Computed values

* SrZnIn3 (I4mm): anisotropic Eliashberg theory in r2SCAN Tc within anisotropic Migdal-Eliashberg theory at the r2SCAN level 0.0 K